DFT results

C13H18ClNO2 [P-1] by r²SCAN+rVV10 => electron effective mass at 12° from the a axis 2.4 mₑ, effective mass mn* for electrons 12° away from the c axis 8.2 mₑ
MgSc2HfN4 [P2/m] by r2SCAN => hole mass 11° off [10−1] 0.45 mₑ, hole mass along the b-axis 0.68 mₑ, hole mass 11° off [101] 0.88 mₑ
Hf5Co4Ru [P4/mmm] by r2SCAN => mean Bader charge on hafnium atoms 1.41 e, mean Bader charge on cobalt atoms -1.35 e, mean Bader charge on ruthenium atoms -1.67 e
TaCoRuIr [Pmmm] by r2SCAN => elastic stiffness constant C11 413 GPa, elastic stiffness constant C12 234 GPa, elastic stiffness constant C13 231 GPa, elastic stiffness constant C22 341 GPa, elastic stiffness constant C23 176 GPa, elastic stiffness constant C33 420 GPa